Computed values

At the LDA level, diamond-cubic Ge shows an energy relative to the lonsdaleite structure of -17.42 meV/atom.